compound; symmetry; functional; calculated band gap E_g [eV]; expt.
Dy2RePt3Si4; P-4m2, #115; HSE06; 0.0; -
anatase (TiO2); -; LDA; 2.0; band gap 3.2 eV (anatase, bulk)